* Co4 Cr3 Zn1 in R-3m, rhombohedral: rev-vdW-DF2 (remark: doubtful: it includes the strain energy of another functional's geometry) formation energy from the elements 0.12 eV atom⁻¹
* Cu1 Sn1 Y2 in P4/mmm, tetragonal, on the lattice of Y2AgSn: GAM (remark: doubtful: it relaxed to a cell whose proportions differ from the given one's by over 8%) calculated E_gap 0.00 eV
* O1 Sc6 Sn2 in Fm-3m, cubic: SevenNet-0 (machine-learned potential) average volume per atom 20.1 A^3/atom
* Cu6 S4 Se4 Sn1 W1 in Imm2, orthorhombic: PBEsol (remark: without LO-TO splitting) highest phonon wavenumber at q = 0 (without LO–TO splitting) 424 cm^-1